Computed values

| Compound | Symmetry | Method | Bulk modulus K [GPa] | experiment |
|---|---|---|---|---|
| A15 Mo3Ge | - | r2SCAN | 253 | - |
| hexagonal Ta2HfN3 | P-6m2 | PET-OMat-S (machine-learned potential) | 289 | - |
| tetragonal TiTaAl2 | P4/mmm | PET-OMat-S (machine-learned potential) | 129 | - |
| tetragonal Na4RhO4 | I4/m | MACE-MPA-0 (machine-learned potential) | 41 | - |
| tetragonal CsNaNiF4 | I4mm | SevenNet-0 (machine-learned potential) | 29 | - |
| rock-salt SnSb | Fm-3m | PBE | 51 | - |
| tetragonal BaSr2Hf3O9 | P4/mmm | MACE-MPA-0 (machine-learned potential) | 162 | - |
| trigonal TaV2RuCN3 | P3m1 | PET-OMAD-S (machine-learned potential) | 308 | - |
| rock-salt AlP | Fm-3m | revPBE+D3(BJ) | 117 | AlP (F-43m): bulk modulus = 95 GPa |
| tetragonal ErTaO4 | I-4m2 | MACE-MPA-0 (machine-learned potential) | 167 | - |
| cubic TlI | - | LDA | 28 | TlI (Cmcm): bulk modulus = 17.1 GPa |
| rock-salt HfN | Fm-3m | MS2 | 295 | bulk modulus = 306 GPa (rock salt, from single-crystal elastic constants) |
| C15 HfZn2 | Fd-3m | PBEsol | 130 | - |
| orthorhombic NaBiS2 | Cccm | PBEsol | 48 | - |
| rhombohedral Cd2Hg3S3Se2 | R3m | Stillinger-Weber (force field) | 59 | - |
| hexagonal Co3Pd | P-6m2 | EAM (force field) | 178 | - |